Compound  Symmetry  Case  Functional  Remark  Result
TaNbCN  #187  m/n superlattice, m = 4, n = 4  LDA  -  mean density of states in a window of roughly ±0.4 eV centred on E_F 0.463 states/eV per atom
MnFeCo2Pt2Ni2  #99  m/n superlattice, m = 1, n = 1  PBE  -  mean density of states in a window of roughly ±0.4 eV centred on E_F 0.952 states/eV per atom; electron spin polarization in an energy window around E_F -21.98 %; largest single-site spin moment (m_max) 3.251 μ_B
Co2NiPdGeSi3  Pm  2 + 2 superlattice  PW91  -  mean density of states in a window of roughly ±0.4 eV centred on E_F 0.330 states/eV per atom
Pb2Si2CGe3  #25  -  SCAN  -  mean density of states in a window of roughly ±0.4 eV centred on E_F 0.274 states/eV per atom
Zr2Ta2C2PN  P4/mmm  3 + 3 superlattice  LAK  -  mean density of states in a window of roughly ±0.4 eV centred on E_F 0.348 states/eV per atom
PtPdTe2SeS  #6  m/n superlattice, m = 2, n = 2  PBEsol  -  mean density of states in a window of roughly ±0.4 eV centred on E_F 0.364 states/eV per atom
MnCoAs4  #10  -  SCAN  -  mean density of states in a window of roughly ±0.4 eV centred on E_F 0.396 states/eV per atom; electron spin polarization in an energy window around E_F -32.26 %; largest single-site spin moment (m_max) 1.901 μ_B
TiGaAl2As4  P-4m2  -  r2SCAN  doubtful  mean density of states in a window of roughly ±0.4 eV centred on E_F 0.272 states/eV per atom; electron spin polarization in an energy window around E_F 94.27 %